Relaxed structures from a DFT study of these cases:
- tetrakis(dimethylamido)hafnium adsorbed on a full inhibitor layer of 1-octanethiol (bound by OctSH + OH* → C8H17S* + H2O; 4.2 per nm²) on amorphous HfO2 with 6.7 OH per nm²
- the reaction [C8H17S]* + Hf(NMe2)4 → NMe2* + [C8H17S]Hf(NMe2)3 (Hf(NMe2)4 = tetrakis(dimethylamido)hafnium) at a full inhibitor layer of 1-octanethiol (bound by OctSH + OH* → C8H17S* + H2O; 4.2 per nm²) on amorphous HfO2 with 6.7 OH per nm²
- the reaction Hf(NMe2)4 → HfC8H24N4(H)* (in which the surface's O-H bond parts, with what it took from the surface in brackets; Hf(NMe2)4 = tetrakis(dimethylamido)hafnium) at a full inhibitor layer of 1-octanethiol (bound by OctSH + OH* → C8H17S* + H2O; 4.2 per nm²) on amorphous HfO2 with 6.7 OH per nm²
- the reaction O-H* + Hf(NMe2)4 → O-Hf(NMe2)3* + HNMe2 (Hf(NMe2)4 = tetrakis(dimethylamido)hafnium) at a full inhibitor layer of 1-octanethiol (bound by OctSH + OH* → C8H17S* + H2O; 4.2 per nm²) on amorphous HfO2 with 6.7 OH per nm²
- tetrakis(dimethylamido)hafnium adsorbed on a full inhibitor layer of 1-octanethiol (bound by OctSH + OH* → C8H17S* + H2O; 4.2 per nm²), less one molecule per cell, on amorphous HfO2 with 6.7 OH per nm²
- the reaction Hf(NMe2)4 → HfC8H24N4(H)* (in which the surface's O-H bond parts, with what it took from the surface in brackets; Hf(NMe2)4 = tetrakis(dimethylamido)hafnium) at a full inhibitor layer of 1-octanethiol (bound by OctSH + OH* → C8H17S* + H2O; 4.2 per nm²), less one molecule per cell, on amorphous HfO2 with 6.7 OH per nm²
- the reaction [C8H17S]* + Hf(NMe2)4 → NMe2* + [C8H17S]Hf(NMe2)3 (Hf(NMe2)4 = tetrakis(dimethylamido)hafnium) at a full inhibitor layer of 1-octanethiol (bound by OctSH + OH* → C8H17S* + H2O; 4.2 per nm²), less one molecule per cell, on amorphous HfO2 with 6.7 OH per nm²
- the reaction O-H* + Hf(NMe2)4 → O-Hf(NMe2)3* + HNMe2 (Hf(NMe2)4 = tetrakis(dimethylamido)hafnium) at a full inhibitor layer of 1-octanethiol (bound by OctSH + OH* → C8H17S* + H2O; 4.2 per nm²), less one molecule per cell, on amorphous HfO2 with 6.7 OH per nm²

They can include metastable forms and reference structures, such as a clean host or a free molecule. Learned potentials proposed many of the starting structures, and made any amorphous part.

A slab (C40H102Hf29N4O59S4), relaxed in r2SCAN+rVV10 with the first 49 atoms held:
238
Lattice="11.0452 0 0 -0.3012 10.8186 0 0 0 37.5" pbc="T T F"
H 3.936 6.808 6
O 4.147 7.473 6.655
H 0.503 1.544 7.021
H 2.618 3.776 7.005
O 1.034 0.885 7.479
O 1.971 3.436 7.627
H 6.892 8.544 7.691
O 1.544 9.102 7.87
O 9.528 8.735 8.066
Hf 3.057 7.979 8.209
H 4.377 10.627 8.22
O 2.018 6.307 8.3
O 4.565 9.685 8.312
O 6.901 8.257 8.61
Hf -0.088 9.996 8.559
O 10.165 4.413 8.75
Hf 2.333 1.742 8.914
O 4.261 1.958 8.916
Hf 1.026 4.792 8.981
H 6.879 6.044 8.958
O 9.872 0.572 9.287
O 6.962 5.309 9.578
O 7.571 2.533 9.751
Hf 8.725 8.243 9.782
O 1.72 0.124 9.932
Hf 5.617 9.168 10.042
O 1.548 3.061 10.13
Hf 8.717 4.309 10.109
O 3.958 7.954 10.117
Hf 5.618 2.347 10.356
O 9.403 6.454 10.39
O 10.53 9.066 10.431
O 5.564 0.263 10.567
Hf 8.797 1.012 10.78
O 7.66 9.826 10.836
O 0.983 5.385 10.872
O 5.046 4.194 10.951
O 6.887 7.56 10.973
O 9.74 2.813 11.216
Hf 6.206 5.764 11.69
O 1.466 8.172 11.661
Hf 0.733 10.249 11.7
Hf -0.152 6.857 11.828
Hf 0.517 3.438 11.92
O 7.726 4.499 11.956
O 4.279 2.079 12.061
O 6.846 1.814 12.203
Hf 3.387 7.977 12.179
O 5.192 9.052 12.168
O 9.967 0.191 12.269
O 1.008 1.496 12.361
O 4.184 6.129 12.358
Hf 5.136 0.293 12.648
O 10.285 5.028 12.602
O 2.797 10.19 12.553
Hf 7.38 8.706 12.736
Hf 4.051 3.944 12.83
O 9.404 8.106 12.772
O 2.079 4.033 13.174
O 6.766 6.896 13.467
O 6.681 10.465 13.483
Hf 7.48 3.17 13.568
O 5.809 4.354 13.629
O 0.436 9.917 13.719
O 0.368 6.86 13.906
Hf 10.805 1.086 14.008
O -0.023 3.162 14.232
O 2.965 8.1 14.227
O 8.877 1.784 14.277
O 4.435 0.075 14.59
Hf 10.25 5.139 14.591
Hf 10.141 8.617 14.731
O 3.887 2.798 14.789
O 8.284 4.735 14.827
O 7.946 8.768 14.832
Hf 2.217 10.06 14.756
O 6.535 1.922 14.978
H 5.677 5.052 15.014
Hf 7.92 0.17 15.117
O 1.585 1.227 15.115
Hf 1.916 3.354 15.138
O 3.213 5.244 15.238
Hf 7.486 6.697 15.352
Hf 1.875 6.827 15.37
O 9.624 10.542 15.383
O 9.494 6.842 15.616
O 0.766 5.027 15.845
O 0.91 8.618 15.841
Hf 4.897 1.508 15.943
O 5.804 5.541 15.904
O 6.619 0.097 16.681
H 7.645 3.201 16.733
Hf 4.159 5.091 17.045
O 2.779 3.449 17.147
H 6.146 10.042 17.085
S 3.318 10.322 17.115
O 2.886 6.804 17.179
H 9.174 8.494 17.532
S 6.843 7.747 17.592
H 10.082 2.632 17.747
C 7.351 3.368 17.769
S 5.555 3.049 17.936
H 2.982 7.401 17.93
H 2.314 3.344 17.987
H 7.5 4.431 17.982
C 8.438 8.312 18.319
H 8.023 1.458 18.487
H 1.435 9.889 18.519
C 8.155 2.518 18.73
C 9.632 2.895 18.716
C 2.383 10.407 18.681
H 9.732 3.984 18.814
H 9.027 6.314 18.802
H 8.25 9.266 18.819
H 2.473 0.637 18.892
H 1.33 2.353 19.084
H 5.108 10.397 19.078
H 0.048 7.568 19.181
C 8.956 7.283 19.309
H 6.483 5.482 19.448
S 4.093 5.785 19.476
H 3.337 8.71 19.633
H 10.354 1.132 19.717
H 7.762 2.648 19.744
C 10.388 2.22 19.849
C 3.192 9.782 19.816
C 10.303 7.613 19.942
C 0.788 2.668 19.988
H 0.842 3.764 20.03
C 4.551 10.438 20.019
H 8.208 7.157 20.099
H 4.722 0.685 20.241
C 5.742 5.595 20.239
H 10.301 8.641 20.327
H 7.251 10.508 20.287
H 3.467 2.476 20.461
H 10.518 5.617 20.713
H 5.949 6.566 20.699
H 2.597 9.854 20.737
H 9.863 2.425 20.79
H 5.718 3.522 20.827
H 5.559 8.733 20.843
H 1.72 6.656 20.951
H 1.498 0.981 21.119
H 8.045 4.378 21.099
C 10.614 6.648 21.08
C 5.4 9.787 21.101
C 1.486 2.076 21.204
C 5.899 4.502 21.28
C 6.745 10.484 21.262
C 2.902 2.598 21.395
H 9.507 10.479 21.391
H 6.876 0.717 21.531
H 2.869 3.679 21.567
C 0.943 6.83 21.705
C 7.3 4.564 21.884
H 9.841 6.755 21.854
H 1.061 7.873 22.031
H 7.806 8.78 22.034
H 0.89 2.3 22.099
H 5.149 4.627 22.069
H 4.866 9.794 22.059
H 7.493 5.586 22.232
H 3.71 0.829 22.339
C 7.666 9.84 22.288
C 9.029 10.514 22.377
C 3.628 1.901 22.534
H 9.196 0.76 22.602
H 0.997 4.864 22.584
H 4.638 2.292 22.678
H 7.339 2.573 22.715
H 3.305 5.787 22.684
H 9.664 3.469 22.802
C 1.177 5.904 22.891
C 7.532 3.604 23.041
H 10.132 8.825 23.176
H 7.185 9.851 23.276
C 9.947 9.878 23.411
H 3.087 2.021 23.476
C 2.579 6.023 23.472
H 5.205 7.87 23.54
H 2.439 9.229 23.492
H -0.13 10.383 23.459
C 8.945 3.701 23.601
H 0.435 6.114 23.674
H 5.536 6.142 23.715
H 6.876 7.301 23.67
H 6.805 3.811 23.837
H 2.771 7.063 23.757
H 9.151 4.739 23.89
C 5.851 7.144 24.044
H 3.845 10.114 24.111
H 0.229 2.429 24.362
H 2.636 4.078 24.436
C 2.829 9.782 24.363
H 9.501 9.916 24.409
H 8.882 1.763 24.532
H 2.217 10.69 24.473
C 2.805 5.13 24.682
C 9.201 2.781 24.786
H 3.821 5.231 25.071
H 5.855 1.37 25.191
C 10.662 2.748 25.215
H 1.019 7.971 25.175
H -0.051 3.764 25.458
H 2.112 5.391 25.489
N 5.787 7.285 25.48
H 7.905 0.002 25.569
H 8.573 3.088 25.632
N 2.829 8.991 25.573
H 7.702 6.445 25.82
H 6.365 5.286 25.886
C 1.495 8.591 25.953
H 4.381 0.949 26.085
C 5.473 0.963 26.142
C 6.65 6.324 26.131
H 0.841 9.463 26.11
H 10.606 0.799 26.159
C 10.913 1.821 26.396
Hf 4.655 8.704 26.434
N 5.692 10.458 26.409
C 7.138 10.466 26.501
H 0.923 1.796 26.675
H 7.522 9.461 26.699
H 5.757 1.674 26.933
H 1.513 8.014 26.88
H 6.605 6.434 27.217
H 7.789 0.308 27.308
H 10.343 2.14 27.273
H 3.512 6.412 27.459
N 4.472 8.067 28.341
C 3.799 6.787 28.452
H 4.445 6.02 28.906
H 2.883 6.852 29.057
H 5.431 9.53 29.48
C 4.917 8.577 29.615
H 5.61 7.881 30.113
H 4.075 8.74 30.304

A slab (C40H102Hf29N4O59S4), relaxed in r2SCAN+rVV10 with the first 49 atoms held:
238
Lattice="11.0452 0 0 -0.3012 10.8186 0 0 0 37.5" pbc="T T F"
H 3.936 6.808 6
O 4.147 7.473 6.655
H 0.503 1.544 7.021
H 2.618 3.776 7.005
O 1.034 0.885 7.479
O 1.971 3.436 7.627
H 6.892 8.544 7.691
O 1.544 9.102 7.87
O 9.528 8.735 8.066
Hf 3.057 7.979 8.209
H 4.377 10.627 8.22
O 2.018 6.307 8.3
O 4.565 9.685 8.312
O 6.901 8.257 8.61
Hf -0.088 9.996 8.559
O 10.165 4.413 8.75
Hf 2.333 1.742 8.914
O 4.261 1.958 8.916
Hf 1.026 4.792 8.981
H 6.879 6.044 8.958
O 9.872 0.572 9.287
O 6.962 5.309 9.578
O 7.571 2.533 9.751
Hf 8.725 8.243 9.782
O 1.72 0.124 9.932
Hf 5.617 9.168 10.042
O 1.548 3.061 10.13
Hf 8.717 4.309 10.109
O 3.958 7.954 10.117
Hf 5.618 2.347 10.356
O 9.403 6.454 10.39
O 10.53 9.066 10.431
O 5.564 0.263 10.567
Hf 8.797 1.012 10.78
O 7.66 9.826 10.836
O 0.983 5.385 10.872
O 5.046 4.194 10.951
O 6.887 7.56 10.973
O 9.74 2.813 11.216
Hf 6.206 5.764 11.69
O 1.466 8.172 11.661
Hf 0.733 10.249 11.7
Hf -0.152 6.857 11.828
Hf 0.517 3.438 11.92
O 7.726 4.499 11.956
O 4.279 2.079 12.061
O 6.846 1.814 12.203
Hf 3.387 7.977 12.179
O 5.192 9.052 12.168
O 9.977 0.189 12.264
O 1.012 1.501 12.362
O 4.183 6.131 12.359
O 10.29 5.03 12.609
O 2.798 10.193 12.558
Hf 5.127 0.292 12.651
Hf 7.38 8.71 12.735
Hf 4.048 3.941 12.826
O 9.403 8.107 12.775
O 2.076 4.044 13.176
O 6.761 6.898 13.461
O 6.679 10.467 13.48
Hf 7.489 3.169 13.563
O 5.813 4.352 13.611
O 0.442 9.916 13.724
O 0.364 6.868 13.916
Hf 10.812 1.085 14.009
O -0.018 3.164 14.245
O 2.964 8.104 14.225
O 8.886 1.782 14.261
O 4.434 0.084 14.599
Hf 10.253 5.146 14.6
Hf 10.137 8.613 14.737
O 3.891 2.803 14.765
O 8.289 4.732 14.822
O 7.943 8.769 14.834
Hf 2.217 10.071 14.771
O 6.549 1.936 14.979
H 5.688 4.99 14.997
Hf 7.92 0.177 15.11
O 1.591 1.226 15.118
Hf 1.922 3.361 15.142
O 3.211 5.232 15.261
Hf 7.464 6.686 15.334
Hf 1.883 6.838 15.378
O 9.625 10.543 15.381
O 9.476 6.848 15.629
Hf 4.904 1.533 15.944
O 0.771 5.037 15.857
O 5.818 5.482 15.885
O 0.916 8.621 15.852
O 6.619 0.103 16.669
H 7.718 3.155 16.797
Hf 4.173 5.098 17.049
H 6.074 10.038 17.015
O 2.82 3.42 17.135
O 2.979 6.865 17.139
S 3.35 10.377 17.139
H 8.701 8.901 17.444
S 6.565 7.744 17.469
C 7.396 3.336 17.823
H 10.109 2.633 17.893
S 5.59 3.046 17.945
H 3.027 7.4 17.939
H 2.422 3.261 17.999
H 7.556 4.398 18.033
C 8.075 8.456 18.225
H 9.07 6.56 18.382
H 8.027 1.423 18.569
H 1.609 9.992 18.736
C 8.158 2.482 18.819
H -0.178 8.153 18.756
C 2.581 10.489 18.79
C 9.638 2.845 18.865
H 7.754 9.271 18.878
H 2.714 0.725 19.017
H 9.74 3.926 19.024
C 8.857 7.427 19.019
H 5.356 10.604 19.098
H 1.322 2.335 19.226
H 6.3 5.503 19.337
S 3.896 5.586 19.531
C 10.161 7.975 19.579
H 3.651 8.792 19.586
H 10.35 1.026 19.776
H 7.726 2.616 19.817
H 8.226 7.065 19.838
C 3.479 9.846 19.844
C 10.376 2.105 19.973
H 9.979 8.951 20.048
H -0.115 6.048 20.147
C 4.827 10.525 20.054
C 0.771 2.56 20.152
C 5.608 5.613 20.174
H 0.803 3.65 20.276
H 4.977 0.736 20.4
H 1.787 7.593 20.377
H 7.573 10.644 20.447
H 5.762 6.631 20.544
H 3.476 2.318 20.637
C 10.773 7.034 20.605
H 5.899 8.765 20.641
H 8.059 4.796 20.824
H 2.927 9.836 20.792
H 9.837 2.253 20.918
H 5.827 3.594 20.896
C 5.695 9.764 21.048
H 1.515 0.813 21.174
C 1.044 7.529 21.179
C 1.479 1.899 21.328
C 5.958 4.617 21.265
H 10.051 6.878 21.418
C 7.016 10.451 21.373
C 2.886 2.439 21.554
H 0.913 8.548 21.569
H 2.834 3.522 21.71
C 7.402 4.858 21.703
H 9.811 10.358 21.702
H 7.116 0.621 21.807
H 1.679 5.608 21.887
H 8.034 8.633 21.916
H 3.653 7.102 21.974
H 5.138 9.602 21.981
H 5.282 4.738 22.117
H 7.491 5.892 22.063
H 0.879 2.053 22.235
H 10 4.31 22.313
C 1.588 6.63 22.278
C 7.88 9.64 22.33
H 7.916 2.886 22.404
H 3.68 0.698 22.587
C 9.234 10.269 22.629
C 3.599 1.781 22.725
C 7.933 3.919 22.775
C 2.942 7.077 22.807
H 4.611 2.175 22.852
H 9.383 0.477 22.981
H 0.866 6.58 23.105
C 9.35 4.291 23.199
H 2.865 8.106 23.179
H 10.214 8.463 23.328
H 7.334 9.501 23.271
H 3.592 5.145 23.547
H 9.348 5.318 23.587
H 3.055 1.953 23.658
H 7.271 3.938 23.65
C 10.036 9.489 23.662
H 9.981 2.338 23.839
H 0.952 3.852 23.791
H -0.035 9.949 23.85
C 3.469 6.17 23.909
H 7.549 1.028 24.101
C 9.951 3.359 24.24
H 4.432 6.52 24.287
H 5.886 0.529 24.443
H 6.776 6.275 24.513
H 9.499 9.439 24.613
C 0.31 3.761 24.675
H 7.719 7.767 24.66
H 2.773 6.128 24.753
C 6.806 0.905 24.9
H 2.318 9.738 24.996
H 9.294 3.316 25.118
H 0.278 4.761 25.123
H 0.996 1.775 25.214
C 7.237 6.973 25.23
H 6.597 1.913 25.297
C 0.924 2.773 25.657
H 2.918 8.209 25.661
H 9.314 0.572 25.777
H 8.022 6.408 25.76
N 7.279 0.005 25.932
H 3.58 1.056 25.873
C 2.689 9.246 25.909
H 1.929 3.076 25.96
N 6.263 7.519 26.146
H 5.109 5.743 26.318
N 3.858 9.911 26.43
C 8.51 0.487 26.524
H 0.314 2.685 26.56
H 1.863 9.249 26.635
C 3.891 0.482 26.757
Hf 5.785 9.399 26.783
C 5.642 6.475 26.943
H 8.383 1.484 26.975
H 4.789 0.971 27.159
H 8.553 10.629 27.311
H 3.098 0.581 27.514
H 6.383 5.923 27.542
H 4.909 6.897 27.643
H 7.895 8.338 28.521
N 6.116 9.43 28.794
C 7.307 8.798 29.324
H 4.404 10.462 29.426
H 7.958 9.52 29.841
C 5.298 9.994 29.842
H 7.063 8.004 30.046
H 5.843 10.757 30.419
H 4.967 9.225 30.559

A slab (C40H102Hf29N4O59S4), relaxed in r2SCAN+rVV10 with the first 49 atoms held:
238
Lattice="11.0452 0 0 -0.3012 10.8186 0 0 0 37.5" pbc="T T F"
H 3.936 6.808 6
O 4.147 7.473 6.655
H 0.503 1.544 7.021
H 2.618 3.776 7.005
O 1.034 0.885 7.479
O 1.971 3.436 7.627
H 6.892 8.544 7.691
O 1.544 9.102 7.87
O 9.528 8.735 8.066
Hf 3.057 7.979 8.209
H 4.377 10.627 8.22
O 2.018 6.307 8.3
O 4.565 9.685 8.312
O 6.901 8.257 8.61
Hf -0.088 9.996 8.559
O 10.165 4.413 8.75
Hf 2.333 1.742 8.914
O 4.261 1.958 8.916
Hf 1.026 4.792 8.981
H 6.879 6.044 8.958
O 9.872 0.572 9.287
O 6.962 5.309 9.578
O 7.571 2.533 9.751
Hf 8.725 8.243 9.782
O 1.72 0.124 9.932
Hf 5.617 9.168 10.042
O 1.548 3.061 10.13
Hf 8.717 4.309 10.109
O 3.958 7.954 10.117
Hf 5.618 2.347 10.356
O 9.403 6.454 10.39
O 10.53 9.066 10.431
O 5.564 0.263 10.567
Hf 8.797 1.012 10.78
O 7.66 9.826 10.836
O 0.983 5.385 10.872
O 5.046 4.194 10.951
O 6.887 7.56 10.973
O 9.74 2.813 11.216
Hf 6.206 5.764 11.69
O 1.466 8.172 11.661
Hf 0.733 10.249 11.7
Hf -0.152 6.857 11.828
Hf 0.517 3.438 11.92
O 7.726 4.499 11.956
O 4.279 2.079 12.061
O 6.846 1.814 12.203
Hf 3.387 7.977 12.179
O 5.192 9.052 12.168
O 9.969 0.191 12.267
O 1.009 1.498 12.36
O 4.183 6.129 12.357
Hf 5.136 0.293 12.648
O 10.286 5.03 12.603
O 2.797 10.191 12.554
Hf 7.381 8.705 12.736
Hf 4.05 3.943 12.828
O 9.403 8.106 12.774
O 2.078 4.036 13.174
O 6.765 6.896 13.466
O 6.683 10.465 13.482
Hf 7.482 3.171 13.567
O 5.81 4.354 13.622
O 0.436 9.916 13.72
O 0.367 6.862 13.909
Hf 10.806 1.086 14.008
O -0.022 3.163 14.235
O 2.962 8.1 14.225
O 8.879 1.785 14.274
O 4.436 0.078 14.59
Hf 10.25 5.142 14.594
Hf 10.14 8.616 14.735
O 3.888 2.8 14.782
O 8.286 4.735 14.826
O 7.945 8.768 14.836
Hf 2.217 10.063 14.756
O 6.537 1.925 14.976
H 5.679 5.036 15.006
Hf 7.919 0.173 15.116
O 1.586 1.227 15.115
Hf 1.917 3.358 15.139
O 3.209 5.24 15.244
Hf 7.482 6.697 15.35
Hf 1.876 6.831 15.376
O 9.624 10.543 15.382
O 9.49 6.846 15.623
O 0.911 8.62 15.845
Hf 4.897 1.513 15.941
O 0.766 5.031 15.85
O 5.807 5.525 15.896
O 6.616 0.098 16.677
H 7.661 3.168 16.744
Hf 4.165 5.091 17.045
O 2.789 3.44 17.144
H 6.121 10.04 17.067
S 3.324 10.326 17.111
O 2.92 6.824 17.167
S 6.757 7.736 17.564
H 8.982 8.753 17.551
H 10.085 2.611 17.78
C 7.362 3.355 17.775
S 5.564 3.045 17.937
H 3.021 7.413 17.924
H 2.345 3.315 17.992
H 7.515 4.421 17.97
C 8.311 8.361 18.323
H 8.021 1.455 18.527
H 9.21 6.425 18.488
H 1.456 9.887 18.534
C 9.634 2.888 18.744
C 2.408 10.4 18.688
C 8.155 2.518 18.756
H 9.738 3.977 18.83
H 2.503 0.629 18.91
H 8.032 9.201 18.965
H 1.314 2.298 19.08
C 8.988 7.277 19.142
H 0.028 7.848 19.117
H 5.137 10.432 19.084
H 6.453 5.425 19.435
S 4.062 5.741 19.491
H 3.39 8.699 19.601
H 10.32 1.131 19.778
H 7.755 2.665 19.765
C 10.266 7.716 19.849
C 3.229 9.765 19.807
C 10.385 2.221 19.885
H 8.272 6.916 19.888
C 0.799 2.63 19.994
H 0.882 3.725 20.028
C 4.578 10.436 20.025
C 5.724 5.571 20.233
H 4.733 0.673 20.279
H 10.115 8.693 20.328
H 10.706 5.699 20.446
H 7.245 10.669 20.379
H 3.489 2.414 20.475
H 5.943 6.556 20.658
H 2.635 9.808 20.73
H 9.878 2.461 20.829
H 1.768 6.935 20.837
H 5.643 8.733 20.771
H 5.712 3.516 20.878
C 10.673 6.696 20.906
H 1.507 0.933 21.112
C 5.43 9.762 21.09
C 1.498 2.028 21.204
H 8.039 4.384 21.169
C 5.884 4.51 21.305
C 6.738 10.503 21.338
C 2.917 2.542 21.402
H 9.515 10.598 21.535
H 2.89 3.625 21.568
C 0.962 6.974 21.579
H 6.817 0.685 21.731
H 9.882 6.643 21.666
C 7.275 4.598 21.929
H 7.871 8.765 21.905
H 0.964 7.995 21.986
H 4.868 9.682 22.03
H 0.904 2.244 22.1
H 5.125 4.65 22.083
H 7.456 5.633 22.245
H 1.184 4.962 22.303
C 7.679 9.777 22.289
H 3.703 0.773 22.368
H 3.397 6.064 22.537
C 9.009 10.487 22.501
C 3.625 1.847 22.554
H 4.636 2.234 22.707
C 1.264 5.985 22.697
H 7.351 2.634 22.821
H 9.129 0.69 22.86
H 9.619 3.595 23.114
C 7.468 3.681 23.128
H 10.076 8.716 23.152
C 2.639 6.182 23.32
H 7.184 9.641 23.258
H 3.072 1.976 23.488
H 0.492 6.065 23.476
H 2.41 9.383 23.55
C 9.919 9.75 23.474
H -0.146 10.224 23.553
H 2.733 7.21 23.683
H 5.386 7.974 23.728
C 8.817 3.862 23.815
H 5.601 6.22 23.755
H 6.667 3.874 23.854
H 7.004 7.287 23.95
H 8.963 4.925 24.048
H 0.591 3.156 24.147
H 2.925 4.185 24.128
C 5.941 7.163 24.211
H 3.796 10.225 24.267
C 2.91 5.223 24.47
H 9.482 9.718 24.476
C 2.787 9.851 24.475
H 2.151 10.729 24.673
H 0.209 1.563 24.81
H 8.779 1.984 24.861
H 3.864 5.436 24.956
C 0.399 2.609 25.072
C 8.934 3.045 25.096
H 1.006 7.932 25.076
H 7.42 0.211 25.202
H 2.125 5.303 25.23
N 5.747 7.176 25.644
N 2.796 8.936 25.595
H 5.3 1.366 25.708
H 1.316 2.646 25.663
C 10.262 3.196 25.833
H 8.112 3.328 25.764
H 6.108 5.105 25.924
C 1.464 8.479 25.916
H 10.445 4.258 26.038
H 7.539 6.137 26.072
H 7.498 9.518 26.053
H 0.793 9.319 26.152
C 7.006 10.488 26.155
C 6.458 6.089 26.281
N 5.613 10.316 26.502
C 5.237 0.773 26.635
Hf 4.567 8.572 26.558
H 10.182 2.705 26.808
H 1.478 7.811 26.781
H 7.849 0.251 26.917
H 4.177 0.631 26.865
H 5.675 1.383 27.44
H 6.324 6.12 27.365
H 3.394 6.28 27.481
C 3.558 6.671 28.496
N 4.232 7.954 28.453
H 4.149 5.914 29.033
H 2.573 6.732 28.983
H 5.014 9.446 29.687
C 4.5 8.487 29.767
H 3.574 8.643 30.34
H 5.134 7.81 30.357

A slab (C32H78Hf28O59S4), relaxed in r2SCAN+rVV10 with the first 49 atoms held:
201
Lattice="11.0452 0 0 -0.3012 10.8186 0 0 0 35" pbc="T T F"
H 3.936 6.808 6
O 4.147 7.473 6.655
H 0.503 1.544 7.021
H 2.618 3.776 7.005
O 1.034 0.885 7.479
O 1.971 3.436 7.627
H 6.892 8.544 7.691
O 1.544 9.102 7.869
O 9.528 8.735 8.066
Hf 3.057 7.979 8.209
H 4.377 10.627 8.22
O 2.018 6.307 8.3
O 4.565 9.685 8.311
O 6.901 8.257 8.61
Hf -0.088 9.996 8.559
O 10.165 4.413 8.75
Hf 2.333 1.742 8.914
O 4.261 1.958 8.916
Hf 1.026 4.792 8.981
H 6.879 6.044 8.958
O 9.872 0.572 9.287
O 6.962 5.309 9.578
O 7.571 2.533 9.751
Hf 8.725 8.243 9.782
O 1.72 0.124 9.932
Hf 5.617 9.168 10.042
O 1.548 3.061 10.13
Hf 8.717 4.309 10.109
O 3.958 7.954 10.117
Hf 5.618 2.347 10.356
O 9.403 6.454 10.389
O 10.53 9.066 10.431
O 5.564 0.263 10.567
Hf 8.797 1.012 10.78
O 7.66 9.826 10.836
O 0.983 5.385 10.872
O 5.046 4.194 10.951
O 6.887 7.56 10.973
O 9.74 2.813 11.216
Hf 6.206 5.764 11.69
O 1.466 8.172 11.661
Hf 0.733 10.249 11.7
Hf -0.152 6.857 11.828
Hf 0.517 3.438 11.92
O 7.726 4.499 11.956
O 4.279 2.079 12.061
O 6.846 1.814 12.203
Hf 3.387 7.977 12.179
O 5.192 9.052 12.168
O 9.976 0.19 12.263
O 1.011 1.5 12.362
O 4.183 6.13 12.357
Hf 5.132 0.293 12.65
O 10.289 5.031 12.608
O 2.798 10.193 12.557
Hf 7.381 8.708 12.736
Hf 4.049 3.941 12.825
O 9.403 8.105 12.776
O 2.077 4.043 13.176
O 6.762 6.897 13.462
O 6.682 10.466 13.479
Hf 7.488 3.17 13.564
O 5.812 4.352 13.614
O 0.44 9.916 13.723
O 0.367 6.866 13.915
Hf 10.81 1.086 14.008
O -0.019 3.165 14.242
O 2.963 8.103 14.225
O 8.884 1.783 14.263
O 4.436 0.084 14.594
Hf 10.253 5.146 14.6
Hf 10.138 8.614 14.737
O 3.889 2.801 14.766
O 8.289 4.733 14.825
O 7.943 8.768 14.837
Hf 2.218 10.071 14.764
O 6.548 1.933 14.979
H 5.683 5 15.002
Hf 7.92 0.176 15.111
O 1.59 1.226 15.113
Hf 1.92 3.36 15.14
O 3.208 5.232 15.261
Hf 7.468 6.688 15.34
Hf 1.883 6.839 15.38
O 9.625 10.543 15.381
O 9.48 6.848 15.629
Hf 4.902 1.53 15.941
O 0.77 5.038 15.858
O 5.814 5.492 15.89
O 0.915 8.621 15.851
O 6.618 0.099 16.67
H 7.714 3.145 16.804
H 6.08 10.039 17.028
O 2.814 3.417 17.134
Hf 4.168 5.095 17.051
O 2.994 6.872 17.132
S 3.344 10.371 17.127
S 6.609 7.729 17.498
H 8.733 8.914 17.486
C 7.391 3.319 17.831
H 10.098 2.589 17.902
S 5.583 3.041 17.945
H 3.043 7.406 17.933
H 2.413 3.268 17.999
H 7.559 4.378 18.052
C 8.117 8.443 18.26
H 9.173 6.578 18.35
H 8.004 1.393 18.561
H 1.559 10.016 18.681
C 8.143 2.448 18.821
C 2.538 10.496 18.757
C 9.626 2.801 18.873
H -0.145 8.219 18.861
H 7.787 9.238 18.934
H 2.686 0.734 18.983
H 9.733 3.881 19.036
C 8.914 7.403 19.025
H 5.288 10.611 19.108
H 1.306 2.331 19.249
H 6.279 5.478 19.358
S 3.875 5.577 19.534
H 3.566 8.779 19.561
C 10.184 7.961 19.652
H 10.345 0.977 19.773
H 7.71 2.578 19.819
H 8.273 6.979 19.806
C 3.404 9.834 19.823
C 10.358 2.055 19.981
H -0.037 6.026 20.108
C 4.759 10.49 20.06
C 0.746 2.525 20.176
C 5.583 5.581 20.192
H 9.955 8.894 20.184
H 0.762 3.612 20.324
H 4.92 0.682 20.458
H 1.82 7.574 20.491
H 5.866 8.718 20.52
H 5.741 6.593 20.577
C 10.81 6.973 20.627
H 7.463 10.695 20.571
H 3.452 2.289 20.652
H 8.018 4.727 20.825
H 2.839 9.825 20.763
H 9.81 2.19 20.922
H 5.776 3.552 20.891
C 5.617 9.667 21.012
H 1.503 0.766 21.165
C 1.46 1.849 21.339
C 5.919 4.568 21.272
C 1.052 7.47 21.264
H 10.077 6.739 21.411
C 6.899 10.361 21.452
C 2.863 2.394 21.571
H 2.804 3.475 21.742
C 7.367 4.787 21.708
H 0.889 8.472 21.685
H 8.045 8.564 21.755
H 1.683 5.533 21.926
H 5.032 9.402 21.902
H 9.657 10.45 21.919
H 6.946 0.455 22.006
H 5.243 4.688 22.125
H 7.47 5.815 22.079
H 3.645 7.017 22.131
H 0.86 1.982 22.249
H 9.96 4.207 22.274
C 1.57 6.539 22.349
C 7.783 9.471 22.316
H 7.863 2.8 22.387
H 3.66 0.644 22.583
C 3.581 1.725 22.734
C 7.898 3.83 22.766
C 9.059 10.156 22.789
H 4.593 2.118 22.858
C 2.905 6.974 22.938
H 0.823 6.455 23.149
C 9.326 4.182 23.171
H 10.144 8.334 23.239
H 7.21 9.131 23.188
H 9.093 0.269 23.3
H 2.814 7.994 23.331
H 7.248 3.853 23.65
H 9.34 5.204 23.571
H 3.043 1.888 23.671
H 0.936 3.747 23.737
H 3.464 5.011 23.671
C 9.892 9.283 23.718
H 9.982 2.223 23.768
C 3.386 6.038 24.04
H -0.217 9.771 24
C 9.943 3.235 24.19
H 4.366 6.33 24.424
C 0.298 3.649 24.623
H 9.343 9.055 24.635
H 2.686 6.029 24.88
H 9.293 3.169 25.072
H 0.257 4.648 25.071
H 0.989 1.668 25.17
C 0.926 2.67 25.605
H 1.935 2.975 25.889
H 0.33 2.593 26.518
